At the harmonic transition-state theory on optB88-vdW//rev-vdW-DF2 level, RhCl(CO)* ⟶ Rh(CO)* + Cl* at the Si-terminated (011) facet of RhSi (MnP structure type, lattice constants b < a < c) (remark: the same calculation in rev-vdW-DF2 missed its lab check on barriers) shows a log10 of the forward rate constant in s⁻¹ (200 °C) of 9.6, a log10 of the forward rate constant in s⁻¹ (300 °C) of 10.1, a log10 of the forward rate constant in s⁻¹ (400 °C) of 10.5 and a log10 of the backward rate constant in s⁻¹ (300 °C, per site at unit coverages) of 8.0.

According to r²SCAN on HSE06 geometries, interstitial Si in zinc-blende SiGe (space group F-43m) (an ordered alloy, charge +1, spin 1/2, about C1 symmetry, nucleus: Si with 1 Si at 2.34 Å and 3 Ge at 2.40 to 2.41 Å, 3.39 Å from the atom with the most spin) (remark: this charge is never the stable one; sensitive to the k-mesh) has a net spin on the atom (in its Voronoi cell) of 0.024 electrons.